Simulation summary

Crystal, System, Method, Remark, E_mig for diffusion along [0 0 1] [eV]
O4 Si1 Zr1, "interstitial Li diffusion, zircon-type, singly positive", RPA+ on HSE06's orbitals, this method missed its lab check, 0.07